Calculated properties

DFT (r2SCAN) gives the (100) surface of TlInBi2 (Pmma) (7.2 Å film) (remark: doubtful: it includes the strain energy of another functional's geometry) a γ_surf of 0.3 J m-2.
HSE06@PBE predicts that the ordered Si0.5Sn0.5(11-20) surface (P3m1, no. 156) (H-terminated 4.2 Å slab) has an IP of 5.3 eV.
DFT-LDA gives a neutral Sb vacancy (next to 1 Ga and 3 In) in InGa2Al2Sb5 (Cm) (30-atom cell, from the pure elements) (remark: doubtful: it includes the strain energy of another functional's geometry) an E_f of 2.0 eV.
r2SCAN+rVV10 predicts that a Bi_Te (q = 0) center (next to 3 Bi) in a sheet of Bi4Sb2Te9 (30-atom simulation cell) has a computed width of the largest electronic gap close to E_F of 0.877 eV and a computed gap between the highest occupied and lowest unoccupied levels of 0.000 eV.
DFT-LDA predicts that Hf substituting for Ti in Ti3Al (P63/mmc) (under -2.25% of biaxial strain in the (0001) plane, 1 in 18) (remark: doubtful: it includes the strain energy of another functional's geometry) has a substitutional energy of 0.3 eV.
PET-OMat-S (machine-learned potential) gives Si3Ge2Sn (P3m1) an incompressibility of 63 GPa.
DFT (PBE) gives the GaAl5As6(100) surface (C2/m, no. 12) (film 13.4 angstroms in thickness) an average nearest-neighbor distance of 2.587 Å, a height difference between the highest and lowest nuclei in the film of 11.97 Å and a minimum interatomic distance of 2.498 Å.
When Pt (Fm-3m) is measured, the mean surface energy is 2.28 J/m² (polycrystal). RPBE predicts that the (001) surface of Pt (Fm-3m) (13.7 Å film) (remark: doubtful: it includes the strain energy of another functional's geometry) has a γ_surf of 1.6 J m-2.
TPSS predicts that YScTaNbO8 (P2, no. 3) (remark: doubtful) has a hole effective mass (harmonic mean over directions) of 2.729 m_e.
PET-OMat-S+D3(BJ) (machine-learned potential) gives S substituting for Br in Ti2N2ClBr (Pmm2) (1 in 4) a substitutional energy of 1.8 eV.
DFT-LDA gives the HfW2CrN2(110) surface (P4mm, no. 99) (film 6.4 angstroms in thickness) (remark: doubtful) a near-Fermi-level density of states (DOS, window half-width ≈ 0.2 eV) of 0.601 states/eV per atom.
In the lab, CdS (P63mc) shows an electron affinity of 4.5 eV (approximate value). DFT (PBEsol) predicts that the B1 cadmium sulfide(001) surface (film 10.8 angstroms in thickness) has an EA of 4.9 eV.
DFT (PBE) predicts that the (11-20) surface of Ti2CN (R-3m) (6.1 Å film) has an average nearest-neighbor distance of 2.011 Å, a height difference between the highest and lowest nuclei in the film of 4.589 Å and a minimum interatomic distance of 1.979 Å.
DFT (r2SCAN) gives a S_I center in La2Al2I (P6_3/mmc, no. 194) (12.5% S doping) a near-Fermi-level density of states (DOS, window half-width ≈ 0.4 eV) of 0.414 states/eV per atom.
DFT (PBEsol) gives a (001) film of TiCu2 (about 9 Å thick (on the ordered crystal's own axes)) a lattice parameter a of 4.511 Å, a length of lattice vector b of 7.869 Å, an average nearest-neighbor distance of 2.539 Å and a vertical distance between the top and bottom atoms of 6.606 Å.
DFT (r2SCAN) gives a V_B (q = 0) center in TiNbB4 (P-3m1, no. 164) (54-atom simulation cell) a near-Fermi-level density of states (DOS, window half-width ≈ 0.4 eV) of 0.215 states/eV per atom.
DFT (PBE) predicts that AlB2-type yttrium disilicide has a near-Fermi-level density of states (DOS, window half-width ≈ 0.2 eV) of 0.617 states/eV per atom.
PET-OMAD-S (machine-learned potential) predicts that the BiSb3S2Te4(010) surface (Cm, no. 8) (film 6.3 angstroms in thickness) (remark: doubtful: the cells may differ in a second way, such as a distortion that only some of them made, so their differences needn't come from the stated change) has a γ_surf of 0.4 J m-2.
r2SCAN+D3(BJ) gives a neutral S vacancy (site 2 of 3) in ZrSnS3Se (P3m1) (24-atom cell, from the pure elements) an E_f of 2.1 eV.
PBEsol+D3(BJ) gives the (0001) surface of β-Si3N4 (P63/m) (5.8 Å film) an IP of 6.2 eV.
DFT (PBE) gives an I_Te center in ZnTe (zinc telluride) (I-4m2, no. 119) (25% I-doped, under -1.2% (001) epitaxial strain) a lattice parameter a of 4.318 Å, a cell parameter along the c axis of 6.673 Å, a doped-site bond distance d_avg, averaged over the 4 nearest neighbours of 2.895 Å and an atomic volume change ΔΩ/Ω_0 of 6.634 %.
DFT (PBEsol) predicts that a V_O (q = 0) center (site 4 of 8) in SiO2 (silica) (P1, no. 1) (24-atom host supercell, Si-rich regime) has an E_f of 1.4 eV.
MACE-MPA-0 (machine-learned potential) predicts that the lonsdaleite silicon(11-20) surface (H-terminated 3.8 Å slab) has a surface energy referenced to the bulk and molecular H2 of -0.022 J m-2.
DFT (PBE) gives a V_In (q = 0) center in Au3AgIn (P3m1, no. 156) (30-atom simulation cell) a near-Fermi-level density of states (DOS, window half-width ≈ 0.4 eV) of 0.350 states/eV per atom.